According to r²SCAN+rVV10, the Al19VTe10S20 (1 -2 0) surface (P1) has a γ_surf of 0.84 J m-2. According to r²SCAN, harmonic, TiWFe4Al2 (P4/mmm) has a lowest zone-center optical phonon frequency from r2SCAN (imaginary modes shown as negative) of 174 cm-1, a highest optical phonon frequency at the Gamma point calculated with r2SCAN without LO/TO splitting of 414 cm-1, a DFT (r2SCAN) frequency of the lowest-lying period-doubling lattice mode (imaginary taken as negative) of 100 cm-1, a r2SCAN imaginary soft-mode frequency (most negative value, 0 if none) of 0 cm-1, a maximum phonon frequency (r2SCAN) of 435 cm-1 and an avg. phonon freq. (DFT, r2SCAN) of 274 cm-1. According to r2SCAN, Bi3O3(AsO4) (R3m) has a density of 7.92 g/cm³, a decomposition energy (negative if stable) of 57 meV/atom and an energy of cohesion of 4.01 eV per atom. According to r2SCAN, KCu6O8 (P42/nmc) has a heat of formation of -0.70 eV per atom. At the the single-layer tool (HSE06, on r²SCAN+rVV10's structure) level, ZrMo3Te6I2 (P63/mmc) shows a band gap E_g of an isolated single layer at the HSE06 level of 1.01 eV. At the r2SCAN level, MgAs2O6 (P42/mnm) shows a shear modulus of 129 GPa and a Young's modulus (Y) of 320 GPa. At the r2SCAN level, Cd2SiO4 (cadmium orthosilicate) (Pnma) shows a calculated direct gap E_g^dir of 2.27 eV. At the r2SCAN level, the (1 0 0) surface plane of BeSiN2 (beryllium silicon nitride) (Pca21) shows a γ_surf of 2.97 J m-2. In the lab, SrO2 (tetragonal, I4/mmm) shows a density of 4.78 g/cm³ (298 K). According to r2SCAN, SrO2 (strontium peroxide) (Immm) has a density of 4.36 g/cm³, a decomposition energy (negative if stable) of 23 meV/atom and an energy of cohesion of 4.57 eV per atom. At the HSE06 level, Sr6Cd2As2S5 (R-3m) shows a calculated direct gap E_g^dir of 1.94 eV. According to HSEsol, YCu2ScTe4 (P2/m) (non-spin-polarized) has a mean atomic volume of 26.6 Å³ per atom. At the r2SCAN level, MgMoO4 (magnesium molybdate) (P-1) shows a density of 2.88 g/cm³, a decomposition energy (negative if stable) of 26 meV/atom and an energy of cohesion of 5.58 eV per atom. At the r²SCANh level, Ba9As2Se6 (Cmcm) shows a calculated band gap E_g of 1.74 eV. At the the study of a defect (r²SCAN, against HSE06's band edges) level, Na at the Ca position in Ba3Ca4H12Cl2 (P-6) shows an impurity formation energy for a Fermi level at the center of the band gap of 0.74 eV. At the r2SCAN level, Mg2ScTaO6 (R3) shows a density of 5.62 g/cm³, a decomposition energy (negative if stable) of 14 meV/atom and an energy of cohesion of 6.51 eV per atom. At the a calculation of effective masses (r²SCAN on HSE06's structure, without spin-orbit coupling) level, wurtzite beryllium selenide (P63mc) shows an energy separation between the VBM and the opposite-spin valence band edge of 0.00 eV.